{"compound": "CuO", "space_group": "Cmce", "experiment": "CuO (tenorite, C2/c): formation enthalpy -157.3 kJ/mol (298 K)", "method": "SevenNet-0 (machine-learned potential)", "remark": "doubtful: it includes the strain energy of another functional's geometry", "E_f [eV/atom]": -0.49}
{"compound": "SnSeTe", "system": "isolated sheet, +1.2% in-plane biaxial strain", "method": "PBEsol", "wavenumber of the lowest-lying optical phonon at the Brillouin zone centre (negative if imaginary) [cm^-1]": 79.80}